DFT results

formula & space group & theory & bulk modulus K [GPa] \\
\hline
Ti2ZrCN2 & P3m1 & PET-OMat-S (machine-learned potential) & 248 \\